Cs5 Cu1 Sb2 (R3̄m, no. 166), (112̄0) facet, 9.5 Å film by HSE06 => conduction band minimum below the vacuum level 1.80 eV
Pb4S3Se (Cmmm) by HSE06 => calculated largest gap near EF 0.793 eV, calculated gap between the highest occupied and lowest unoccupied levels 0.793 eV
Ag1 Ca3 S8 Y3 (R3̄m, no. 166), neutral S vacancy (5-fold site), 30-atom cell, from the pure elements by r²SCAN => formation enthalpy 3.64 eV
Al2 C1 Mn2 Y1 (P4/mmm, no. 123) by PBEsol+SOC => density of states within about 0.4 eV of the Fermi energy 0.537 states/eV per atom, maximum site-projected spin moment 1.171 Bohr magnetons, magnitude of the largest atomic orbital magnetic moment 0.012 Bohr magnetons
Te6 Ti1 Zr2, two-dimensional (2D) nanosheet by GGA-PBEsol => work function 4.90 eV
Cd1 Cu2 O4 (I4₁/a, no. 88) by MACE-MPA-0+D3(BJ) (machine-learned potential) => arithmetic mean of the Voigt and Reuss shear moduli 44.57 GPa, E_VRH 119.8 GPa, single-crystal elastic constant C11 180.7 GPa, single-crystal elastic constant C12 87.68 GPa, single-crystal elastic constant C13 93.72 GPa, single-crystal elastic constant C33 260.3 GPa
Mn1 Pt2 Se6, neutral Se on the Pt site in a sheet, 27-atom cell by r²SCAN => net spin magnetization integrated over the cell 9 Bohr magnetons, maximum site-projected spin moment 3.371 Bohr magnetons
Ge2 O6 Zr1 (C2/c, no. 15), substitutional La impurity at the Zr site, 1 in 4 by HSEsol => calculated largest gap near EF 4.945 eV, calculated gap between the highest occupied and lowest unoccupied levels 0.409 eV, net spin magnetization integrated over the cell 1 Bohr magnetons, maximum site-projected spin moment 0.344 Bohr magnetons
Co4 Mn1 Y1 (F4̄3m, no. 216), substitutional Re impurity at the Mn site, 1 in 4 by MACE-MPA-0 (machine-learned potential) => ΔE_sub 0.99 eV
Mg4 Mn1 N8 Ta3 (R3̄m, no. 166), neutral Mn on the Ta site, 32-atom cell, from the pure elements by r²SCAN => formation enthalpy 1.83 eV
Co1 Ge4 La2 Pt1 (Amm2, no. 38), (010) facet, 10.7 Å film by GGA-PBEsol => calculated bandgap 0.00 eV
FePt2Ni8, (100) film, about 12 Å thick (on the ordered crystal's own axes), with Mn for the outermost Pt by r²SCAN => work function 3.98 eV
C1 Ge8 Sn1 (Cm, no. 8) by GGA-PBEsol => average volume per atom 21.3 Å³ per atom
Bi2 Li1 O6 Ru1 (R3, no. 146), neutral Bi vacancy (site 1 of 2), 30-atom cell by LDA (remark: not the ground state) => net spin magnetization integrated over the cell 0.002 Bohr magnetons, maximum site-projected spin moment 0.001 Bohr magnetons
Co3 Rh1 Sb12 (R3̄, no. 148), substitutional Bi impurity at the Sb site (next to 1 Co, 1 Rh and 2 Sb), 1 in 24 by GGA-PBEsol => ΔE_sub 0.42 eV
Mo1 S1 Se1 (R3m, no. 160) by r²SCAN+D3(BJ)+SOC => directional harmonic mean hole mass ⟨1/mh*⟩⁻¹ 0.861 m_e
N1 Sc3 Si1 (P4/mbm, no. 127), (100) facet, 12.1 Å film by HSE06 => work function 2.46 eV
Hf2Zr2S7Se (P3m1), Br substituting for S (site 1 of 7), 1 in 28 by HSE06+D3(BJ) => calculated gap between the highest occupied and lowest unoccupied levels 0.000 eV
Ag1 C1 N1 O1 (R3̄, no. 148) by r²SCAN => E_form 0.33 eV per atom
CdI2-type silicon(IV) sulfide (P3̄m1, no. 164), substitutional Se impurity at the S site, 2.08% Se by HSE06+D3 => cell parameter a 3.261 Å, unit cell dimension c 5.982 Å, mean dopant–neighbour distance over the 3 closest atoms 2.409 Å, volume change per atom 0.495 %
W2Mo3S9Se, N substituting for S (site 8 of 9) in a sheet, 5.56% N by HSE06 (remark: doubtful) => work function 5.72 eV
strontium tin oxide (R3̄c, no. 167), substitutional Ag impurity at the Sr site, 25% Ag by GGA-PBEsol => net spin magnetization integrated over the cell 1 Bohr magnetons
AuGaTe3 (P-1), (010) surface, 19.2 Å film by r²SCAN => E_vac − E_VBM 4.73 eV
Bi2 O6 Pd1 Sr1 (R3, no. 146), substitutional Lu impurity at the Sr site, 1 in 4 by HSE06 (remark: doubtful: a hybrid seldom loses a moment, so this one has probably kept a false state from its start) => calculated largest gap near EF 1.585 eV, calculated gap between the highest occupied and lowest unoccupied levels 0.000 eV, net spin magnetization integrated over the cell 0.000 Bohr magnetons, maximum site-projected spin moment 0.000 Bohr magnetons